Task: estimate the rev-vdW-DF2 result for the (101) surface of HfCuGe2 [P4/nmm] (10.4 Å film).
Answer: E_vac − EF 4.9 eV

Q: What does r²SCAN give for a Ta6CrRu(100) slab [#139] (6.7 Å film)?
A: The E_vac − EF is 4.7 eV.